Sc2SbSe [R-3m, no. 166] / r2SCAN / G-modulus 47 GPa / Young's modulus of elasticity 118 GPa
TaSiAs [P4/nmm, no. 129] / r2SCAN / ΔH_f -0.55 eV per atom
LaAg2Sb2 [Cmcm, no. 63] / r²SCAN+rVV10 / G-modulus 31 GPa / Young's modulus of elasticity 80 GPa
WC [Pm-3m, no. 221], (100) surface plane / r2SCAN / surface formation energy 0.75 J/m^2; vs observed: WC (P-6m2): mean surface energy = 2.8 J/m²
LiHg2InS4 [Pmn21, no. 31], (120) surface plane / r²SCAN+rVV10 / surface formation energy 0.37 J/m^2
NaMn7Ir6As [P4/nmm] / r2SCAN / site magnetic moment (max.) 3.74 Bohr magnetons / saturation magnetic polarisation J_s 0.00 T / unsigned degree of spin polarisation at E_F 0.00 % / energy gain of the FM state over the most stable alternative spin configuration -203 meV per magnetic atom
Ca46Sc3Al17 [P1, no. 1] / r2SCAN / atomic volume 31.9 Å^3/atom
Y8Th4Co5Al [Immm, no. 71] / r2SCAN / magnetic moment per atom 0.00 μB per atom
(C16H17ONSe)(C16H17O2N) [P1, no. 1], (110) surface plane / r²SCAN+D4 / surface formation energy 0.10 J/m^2
Cs2Rb2Ge4Ta2O15 [C2, no. 5], (001) surface plane / r2SCAN / E_ads of H2O (this calculation's functional) -0.72 eV
SrNiO2 [R-3, no. 148] / HSEsol / magnetic moment per atom 0.00 μB per atom
WFeAl2Si2 [Pmma, no. 51] / r2SCAN / magnetic moment per atom 0.00 μB per atom
CdBeTe2 [P-42c] / r²SCAN+rVV10 / magnetic moment per atom 0.00 μB per atom
Cd2Ga2Te5 [C2, no. 5] / r2SCAN / clamped-ion permittivity ε_∞ computed with the r2SCAN functional 8.47
Ga4O5F2 [C2/m, no. 12] / rev-vdW-DF2 / atomic volume 11.3 Å^3/atom
HfV2N3 [Immm], (010) surface / r2SCAN / surface formation energy 2.20 J/m^2
PbZr3O2 [P63/mmc, no. 194] / r2SCAN / calculated bandgap 0.00 eV
Y2AlThN4H [I4/mcm, no. 140] / r2SCAN / ΔH_f -1.61 eV per atom
TaW2 [P-3m1, no. 164] / r2SCAN / bulk modulus K 280 GPa
Ti4Ge3Sb5 [P-42m, no. 111], (001) surface plane, slab: large / r2SCAN / adsorption energy E_ads of F at the r2SCAN level -0.76 eV
Sc4CuAu3 [Im-3m, no. 229], (111) surface plane / r2SCAN / surface formation energy 1.42 J/m^2
LiCu2PS4 [Pmn21, no. 31] / r2SCAN / calculated E_g^dir 1.93 eV
Al5GeSe4 [P31m, no. 157] / r2SCAN / magnetic moment per atom 0.00 μB per atom
BeZrTe [Cmcm, no. 63] / r²SCAN+rVV10 / magnetic moment per atom 0.00 μB per atom
CuMg11Ni12O24 [Cm] / r²SCAN+U / ρ 5.34 g/cc / decomposition energy ΔE_d (compound minus competing phases) 12 meV per atom
Sc2Ti2C3 [C2/m, no. 12] / r2SCAN (remark: the magnetic order is undecided) / magnetic moment per atom 0.04 μB per atom
ordered Mg0.125Zn0.875O [P3m1, no. 156] / HSE06 / electron Fermi-surface complexity factor calculated with the HSE06 hybrid functional 1 / HSE06 conduction-band effective mass in the light-mass direction 0.27 m_e / HSE06 electron effective mass along the heaviest direction 0.27 m_e / assured electron Fermi-surface complexity factor N_v*K* at the HSE06 level 1 / assured electron density-of-states effective mass (HSE06) 0.27 m_e / minimum vertical separation between the two lowest conduction bands near the CBM (HSE06, up to 5 eV) 4.49 eV
Cs3BiSe3 [P213, no. 198], (100) surface plane / r²SCAN+rVV10 / ionization potential (IP) 3.97 eV
Ba2Zr6N9 [P-1], (100) surface / r2SCAN / workfunction 2.56 eV
Y6NiCuGe4 [P2/c, no. 13] / r2SCAN / bulk modulus K 81 GPa
CsBa2Sr4Ca2H5S6 [I4/mmm, no. 139] / r²SCAN0 / atomic volume 24.3 Å^3/atom
GaNbO2 [P-6m2, no. 187], (0001) surface plane / r2SCAN (remark: on (0001), next to Ga and O) / ΔE‡_diss from H2(g) (r²SCAN) 0.72 eV / r2SCAN saddle-point energy for H2 dissociation 0.72 eV / r2SCAN dissociative adsorption energy of H2 (adjacent fragments) 0.64 eV